Crystal  System  Functional  Remark  ¹⁷O quadrupolar coupling constant C_Q [MHz]  EFG asymmetry parameter η
a-InGaZnO4 (cooling rate 3 K/ps)  O atom (bonded to 1 In, 1 Ga and 1 Zn; 2.79 Å from the defect) at an O vacancy holding two H (charge +2; as one H on metal and a hydroxyl; the missing O was bonded to 1 In, 1 Ga and 2 Zn; nearest metals Ga at 1.9 Å, Zn at 2.1 Å, Zn at 2.5 Å, In at 2.6 Å and Ga at 3.5 Å)  DFT-r2SCAN  such values missed their lab check; a learned potential made the glass; includes a lasting rearrangement of the glass  5.24  0.79